Computed values

Formula, Symmetry, Case, Method, Remark, Result, observed
HfMoWTiO8, Pmmm, -, PBE, -, net magnetic moment μ 0.22 μ_B/atom, -
SnCu₂Ag, Cmcm, -, r²SCAN, doubtful, density of states within about 0.2 eV of the Fermi energy 0.269 states/eV per atom, -
L21 ZnCo₂Ge (110), -, 4.0 Å thin film, LDA, -, surface energy σ 1.84 J/m2, -
GaTlZnO₄ (11-20), R3m, 8.5 Å thin film, PBEsol, -, ionization energy 5.94 eV, -
rutile GeO2, P42/mnm, -, r2SCAN+D3(BJ), -, theoretical largest Eg near the Fermi energy 1.774 eV; theoretical electronic gap between occupied and empty levels 1.774 eV, band gap = 4.68 eV (rutile)
ordered InP₀.₅As₀.₅ (11-20), R3m, 8.5 Å thin film, r²SCAN, -, CBM depth below vacuum 3.92 eV, -
Ta, Im-3m, -, r2SCAN+rVV10, -, density of states within about 0.4 eV of the Fermi energy 1.182 states/eV per atom, -
layered hexagonal AlN, -, "neutral N vacancy, 48-atom cell, Al-rich growth conditions", PBE, -, formation energy 2.85 eV, -
rock-salt CsI (001), -, 11.5 Å thin film, HSE06@PBE, -, CBM depth below vacuum 1.25 eV, CsI (Pm-3m): electron affinity = 0.1 eV
Hf₄CN₃, Cmmm, -, r²SCAN, -, cell parameter a 6.425 angstrom; unit-cell parameter b 9.094 angstrom; cell parameter along the c axis 3.211 angstrom, -
Ta3NbP4, C2, -, HSE06, -, theoretical band gap 0.00 eV, -
Ru2CSi, P21, "(100) surface, 8.8 Å film", PBEsol, -, surface energy σ 2.15 J/m2, -